Computed values

hexagonal AlCr$_2$N (No. 194) was studied in r2SCAN+rVV10, where its density of states within about 0.2 eV of the Fermi energy equals 0.456 states/eV per atom, its spin polarization P close to the Fermi level equals 16.10 % and its largest single-site spin moment (m$_{max}$) equals 2.095 Bohr magnetons.

Within r²SCAN, orthorhombic SnGe$_4$Se$_5$ (No. 71) is found to have a heat of formation of -0.18 eV/atom.

Within DD-r2SCANH, RbMgSb (P4/nmm) is found to have a computed bandgap of 2.05 eV.

Bi2Te3 (P-3m1) (+1% biaxial strain in the (0001) plane) was studied in rev-vdW-DF2, where its hole effective mass (harmonic mean over directions) equals 0.202 m_e, its strain energy per atom equals 1.022 meV per atom and its average in-plane stress (tensile positive) equals 0.593 GPa. In the lab, unstrained Bi2Te3 (R-3m) shows a hole mass of 0.2 m_e (300 K).

hexagonal Co$_5$Rh (No. 189) was studied in GGA-PBEsol, where its magnetic moment per atom equals 1.48 μB per atom.

Within GGA-PBEsol, SrCa3Ru2Ga2 (Cm) is found to have a cell volume per atom of 28.6 Å³ per atom.

orthorhombic Ru$_2$Co$_3$Mo$_3$ (No. 25) was studied in GGA-PBEsol (remark: without LO-TO splitting), where its ω$_{max}$(Γ) equals 317 cm-1.

Within GGA-PBEsol, V4Co (Fmmm) (at 12 GPa) is found to have a density of states within about 0.2 eV of the Fermi energy of 1.471 states/eV per atom, a Voigt–Reuss–Hill shear modulus of 52.07 GPa, an E$_{Hill}$ of 146.3 GPa, a Hill-averaged Poisson ratio of 0.405, a longitudinal sound velocity v$_l$ (polycrystalline) of 6.611 km s⁻¹ and a polycrystalline transverse sound velocity of 2.638 km s⁻¹.

triclinic gallium orthoniobate (No. 1) (P1 atomic arrangement with 65% mixed pairs) was studied in revTPSS, where its computed bandgap equals 2.59 eV.

trigonal Mo$_3$Si$_5$C$_8$ (No. 156) was studied in r²SCAN, where its cell volume per atom equals 11.3 Å³ per atom.

Bi2AlS4I (C2/m) (-1% biaxial strain in the (001) plane) was studied in GGA-PBEsol, where its strong-absorption edge at α = 10 × 10⁴ cm⁻¹ equals 2.264 eV, its reflectance at 589 nm equals 38.10 %, its index of refraction n for 589 nm light equals 4.209, its Im(ñ) at 589 nm equals 0.260, its index of refraction n for 193 nm light equals 1.628 and its Im(ñ) at 193 nm equals 1.407.

Within OFR2, monoclinic Ag$_2$AsF$_8$ (No. 12) is found to have a density of states within about 0.4 eV of the Fermi energy of 0.243 states/eV per atom.